Simulation summary

Crystal & Space group & Case & Functional & Remark & Result \\
\hline
O6 S1 W1 & - & two-dimensional crystal & HSEsol & doubtful: this k-mesh is coarse for a metal & work function 9.5 eV \\
N3 Ta2 V1 & P-6m2, No. 187 & - & DFT (PBE) & - & lowest optical phonon at the zone centre (negative if imaginary) 127.1 cm⁻¹ \\